Calculated properties

Within DFT-r2SCAN, the (112̄0) surface plane of La2 O6 Pt1 Zn1 (space group No. 148) (t_film = 8.5 Å) is found to have a surface energy of 1.34 J/m2.
A neutral Ag vacancy (V_Ag) (site 3 of 3) in Ag5 Pd2 (space group No. 12) (28 atoms per supercell) was studied in r2SCAN+SOC, where its density of states within about 0.4 eV of the Fermi level equals 0.264 states/eV per atom.
A freestanding sheet of Hf2 S3 Se3 Zr1 (space group No. 157) (1L) was studied in HSE06+D3, where its cleavage energy equals 0.24 J/m2.
Within PET-MAD-S 1.6 (machine-learned potential), Bi substituting for Se in NbW3S7Se (space group P3m1) (1 in 4) (remark: doubtful: it includes the strain energy of another functional's geometry) is found to have a substitution energy of 1.37 eV.